r2SCAN+rVV10 gives a film of Li(110) on Ta-terminated Ta$_2$B(001) an ideal work of separation of 2.25 J/m2, an adhesion work (no more than twice the surface energy of the metal) of 1.10 J/m2, a θ$_c$ of 0 ° and an interfacial separation of 2.52 Å.

r2SCAN+rVV10 gives SiO$_2$(101) (P4$_1$2$_1$2) grown on MoS$_2$(0001) (P6$_3$/mmc) an ideal work of separation of 0.10 J/m2, a minimum distance across the interface d$_{min}$ of 1.60 Å and an interface dipole (ID) of 0.62 eV.

r2SCAN+rVV10 predicts that TaTe$_2$(20$\bar{1}$) (C2/m) grown on Cr$_2$AlC(0001) (P6$_3$/mmc) has an ideal work of separation of 2.01 J/m2, a minimum distance across the interface d$_{min}$ of 2.51 Å and a work function of TaTe$_2$ minus that of Cr$_2$AlC of 0.20 eV.

r2SCAN+rVV10 gives Pt(111) (Fm$\bar{3}$m) grown on Mg$_2$PN$_3$(100) (Cmc2$_1$) (remark: this method failed a lab check: work of separation) an ideal work of separation of 1.97 J/m2.

r2SCAN+rVV10 gives bilayer Mg(OH)$_2$ a W$_{sep}$ of 0.544 J/m2, an interfacial shear stiffness of 68.1 GPa/nm and a gap between the layers' outermost nuclei of 0.625 Å.

r2SCAN+rVV10 gives DyH$_2$(111) (Fm$\bar{3}$m) grown on RbLaO$_2$(0001) (R$\bar{3}$m) (remark: this method failed a lab check: work of separation) an ideal work of separation of 0.19 J/m2.

r2SCAN+rVV10 predicts that CoGa$_3$(100) (P4$_2$/mnm) grown on La(0001) (P6$_3$/mmc) has an ideal work of separation of 2.90 J/m2, a minimum distance across the interface d$_{min}$ of 2.60 Å and a work function of CoGa$_3$ minus that of La of 1.08 eV.

r2SCAN+rVV10 predicts that Ir(001) on Ni2B(112) (CuAl2 structure) has an ideal work of separation of 4.89 J/m2, an adhesion work (no more than twice the surface energy of the metal) of 4.89 J/m2, a θ$_c$ of 68 ° and an interfacial separation of 1.36 Å.

r2SCAN+rVV10 gives tetragonal XeIF₇(001) on tetragonal Cu₂ZnGeS₄(001) an ideal work of separation of 0.14 J/m2, a minimum distance across the interface d$_{min}$ of 2.51 Å and an interface dipole (ID) of 1.39 eV.

r2SCAN+rVV10 predicts that MgSe$_2$(110) (Pa$\bar{3}$) grown on La$_2$Zr$_2$O$_7$(110) (Fd$\bar{3}$m) has an ideal work of separation of 0.58 J/m2, a minimum distance across the interface d$_{min}$ of 1.94 Å and an interface dipole (ID) of 1.13 eV.

r2SCAN+rVV10 gives Fm-3m TbTe(100) on P-3m1 Ag2F(01-11) an ideal work of separation of 2.07 J/m2, a minimum distance across the interface d$_{min}$ of 2.00 Å and a work function of TbTe minus that of Ag$_2$F of -1.31 eV.

r2SCAN+rVV10 predicts that Fm-3m CdO(100) on P4/nmm SnO(001) has an ideal work of separation of 0.50 J/m2, a minimum distance across the interface d$_{min}$ of 3.13 Å and an interface dipole (ID) of 0.37 eV.

r2SCAN+rVV10 predicts that I-42m Cu2WS4(001) on R-3 BaSnF6(10-10) has an ideal work of separation of 0.22 J/m2, a minimum distance across the interface d$_{min}$ of 2.90 Å and an interface dipole (ID) of -0.20 eV.

r2SCAN+rVV10 predicts that I4/mmm TiH2(112) on P41212 Ti5Si4(001) has an ideal work of separation of 2.85 J/m2, a minimum distance across the interface d$_{min}$ of 1.88 Å and a work function of TiH$_2$ minus that of Ti$_5$Si$_4$ of -0.17 eV.

r2SCAN+rVV10 predicts that PrHg(100) (Pm$\bar{3}$m) grown on YZn(110) (Pm$\bar{3}$m) has an ideal work of separation of 2.01 J/m2, a minimum distance across the interface d$_{min}$ of 2.65 Å and a work function of PrHg minus that of YZn of 0.44 eV.

r2SCAN+rVV10 gives PrPt$_2$(111) (Fd$\bar{3}$m) grown on Al(111) (Fm$\bar{3}$m) an ideal work of separation of 3.02 J/m2, a minimum distance across the interface d$_{min}$ of 2.47 Å and a work function of PrPt$_2$ minus that of Al of -0.22 eV.